Calculated properties

- CdSiAs2(101) with a ZrTe(10-10) overlayer: r²SCAN+rVV10 with HSE06 band edges (remark: this method failed a lab check: a barrier's change between two metals on one substrate) n-type Schottky barrier 0.609 eV, p-type Schottky barrier 0.845 eV